Calculated properties

orthorhombic CoPS (cobalt phosphosulfide) (Pca2₁) by PBEsol, on the structure from r2SCAN+rVV10 -> ε∞ (PBEsol) 20.43
orthorhombic SrV₂O₆ (strontium metavanadate) (Pmn2₁) by r2SCAN+rVV10 -> shear modulus of elasticity 11 GPa, tensile modulus 27 GPa
orthorhombic RbCdAs (Pnma) by r2SCAN+rVV10 -> enthalpy of formation -0.50 eV per atom
monoclinic BaEuSi₂O₆ (P2₁) by DFT-r2SCAN (remark: the magnetic order is undecided) -> maximum local magnetic moment 6.75 Bohr magnetons, μ_0M_s 0.54 T, energy advantage of parallel spin alignment over the best alternative arrangement 0.0 meV per magnetic atom
orthorhombic MgCd₂S₃ (Immm) by r2SCAN+rVV10 -> shear modulus of elasticity 44 GPa, tensile modulus 113 GPa
double perovskite La₂FeCrO₆ (R3̄) by DFT-PBE -> maximum local magnetic moment 3.63 Bohr magnetons, μ_0M_s 0.19 T, energy advantage of parallel spin alignment over the best alternative arrangement -145 meV per magnetic atom
orthorhombic LiCuMnS₂ (Fdd2) by DFT-r2SCAN -> calculated electronic band gap 2.14 eV
CoRuP (P4/nmm) by DFT-r2SCAN -> theoretical density 8.93 g/cc, energy above the lowest-energy combination of other phases 34 meV per atom, energy of cohesion 5.26 eV per atom, total density of states (TDOS) at EF 0.29 per eV per atom
tetragonal Gd₃ZnAl (P4₂nm) by DFT-PBE -> net magnetic moment μ 4.68 μB per atom
Sr(OH)Br (C2/m) by AFQMC on cohesion (against r2SCAN) -> AFQMC correction to E_coh 0.00 eV per atom
rhombohedral ordered Cs₀.₅Rb₀.₅H (R3̄m) by G0W0@r2SCAN -> calculated smallest vertical QP gap minus fundamental QP gap (G₀W₀ without e–h interaction) 0.04 eV
tetragonal Ti₂RhIr (I4/mmm) by DFT-PBE -> enthalpy of formation -0.81 eV per atom
monoclinic Ba₂Cu₂ThS₅ (C2/m) by DFT-HSE06 -> calculated smallest valence-to-conduction band separation at the same k-point 1.83 eV
CoNbO4 (C2/m) by DFT-r2SCAN -> net magnetic moment μ 0.00 μB per atom
HgGa2GeP4 (I-4) by DFT-r2SCAN -> net magnetic moment μ 0.00 μB per atom
K2Mg(CO3)2 (R-3m), temperature: 300 by Boltzmann equation in PET-MAD, on a structure that the potential relaxed and DFT didn't -> direction-averaged lattice thermal conductivity at room temperature from the phonon BTE with a machine-learning interatomic potential 2.76 W m-1 K-1, highest principal lattice thermal conductivity at room temperature from the Peierls–Boltzmann equation with a machine-learned force field 3.18 W m-1 K-1, smallest eigenvalue of κ_lat (ML potential, phonon BTE, T = 300 K) 1.91 W m-1 K-1, MLIP-based Boltzmann-transport lattice thermal conductivity anisotropy (highest/lowest direction) at room temperature 1.67, isotropic average of κl at room temperature in the absence of isotopic disorder (MLFF-based Boltzmann transport calculation) 2.78 W m-1 K-1, average phonon linewidth-to-frequency ratio at room temperature from the Boltzmann transport equation with a machine-learned interatomic potential 3.9 %
AgAl(SO4)2 (C2/m) by AFQMC on cohesion (with the RPA's size correction) -> AFQMC atomization energy per atom 4.58 eV per atom, proportion of the cohesion energy arising from correlation effects 44 %
orthorhombic WFeSi (Cmcm) by DFT-r2SCAN -> enthalpy of formation -0.26 eV per atom
tetragonal CsPd₂As₂ (P4/mmm) by DFT-r2SCAN -> cell volume per atom 25.9 Å³/atom
rhombohedral ordered Rb₀.₇₅Li₀.₂₅SbO₃ (R3) by DFT-r2SCAN -> enthalpy of formation -1.74 eV per atom
Ta2VC2 (R3m) by DFT-r2SCAN -> theoretical density 12.19 g/cc, energy of cohesion 7.80 eV per atom, total density of states (TDOS) at EF 0.372 per eV per atom
orthorhombic MgMnFeO₄ (Imma) by r2SCAN+U -> enthalpy of formation -2.18 eV per atom
cubic CsKFe₄O₇ (F4̄3m) by DFT-r2SCAN -> calculated electronic band gap 1.82 eV
monoclinic VMnP₈ (C2) by r2SCAN+rVV10 -> net magnetic moment μ 0.04 μB per atom